r2SCAN+rVV10 predicts that a free-standing (110) film of 10 cation layers cut from zinc blende (F-43m) GaN (indexed on a 4.5 × 4.5 × 4.5 Å cell, 2×2 cell, with 6 H2O taken up on each face per 57 Å² cell) (remark: not checked against measurements) has a surface stress along the cell's 6.37 Å edge (positive if tensile) of 0.14 N/m, a surface stress perpendicular to the cell's 6.37 Å edge (positive if tensile) of -0.33 N/m and a magnitude of the shear surface stress along the cell's 6.37 Å edge of 0.11 N/m.